Calculated properties

At the PBEsol+D3(BJ) level, MgSn$_{8}$ (No. 139) (lattice parameters set to MgIn$_{8}$ values) (remark: doubtful) shows a mean density of states in a window of roughly ±0.2 eV centred on E$_{F}$ of 0.509 states/eV per atom. At the PBEsol+D3(BJ)-ATM level, RbK2P (Fm-3m, no. 225) (remark: without LO-TO splitting) shows a highest-frequency Γ mode without LO–TO splitting of 154 1/cm. According to rVV10, Sc6YInO12 (R-3) (on the lattice of Sc6YGaO12) has a calculated lowest direct band-gap energy E$_{dir}$ of 4.422 eV. According to DFT-LDA, MgY$_{2}$Ni$_{2}$ (No. 71) (P = 1.5 GPa) has a mean density of states in a window of roughly ±0.2 eV centred on E$_{F}$ of 0.741 states/eV per atom. At the PET-OMat-S (machine-learned potential) level, Mn$_{2}$Co$_{2}$HfZrSi$_{4}$ (No. 21) shows an atomic volume of 14 Å^3/atom. At the DFT-LDA level, K$_{2}$P$_{2}$SO$_{5}$ (No. 44) shows an electron effective mass of 0.61 m_0. According to PET-OMat-S+D3(BJ) (machine-learned potential), ZnIn$_{2}$SnO$_{6}$ (No. 148) has a minimum optical phonon frequency ω$_{min}$ at the Γ point (imaginary modes negative) of 103.5 1/cm, an isotropic average of the lattice thermal conductivity tensor at 300 K of 3.938 W/mK, a κ$_{ph}$(300 K) perpendicular to the c axis of 3.923 W/mK, a lattice thermal conductivity κ$_{L}$ along c at 300 K of 3.970 W/mK and an average lattice thermal conductivity of the isotopically pure crystal at 300 K of 3.951 W/mK. According to rVV10, ZrSnPtS$_{6}$ (No. 156) has a hole eff. mass (directional harmonic avg.) of 1.343 m_0, a modulus of rigidity (Hill average) of 25.65 GPa, an E$_{VRH}$ of 64.14 GPa, a c$_{11}$ of 142.7 GPa and a c$_{12}$ of 37.23 GPa. At the HSE06 hybrid DFT level, wolframite-type ScTaO4 (P2/c) shows a minimum first-shell coordination distance d$_{min}$ of Sc of 2.082 Å and a maximum distance from Sc to its first-shell neighbors of 2.172 Å. According to HSE06 hybrid DFT, zinc telluride (ZnTe) (No. 181) (uniaxially strained by +2.25% along [0001]) has a calculated band gap of 1.4 eV. As measured, unstrained ZnTe (F-43m) has a band gap of 2.28 eV (298 K). At the r2SCAN50 level, Mg$_{3}$GeC$_{2}$N$_{6}$ (No. 12) shows a calculated band gap of 6.3 eV. At the DFT-LDA level, AgAuIn$_{2}$S$_{4}$ (No. 82) shows a formation energy per atom of -0.5 eV/atom.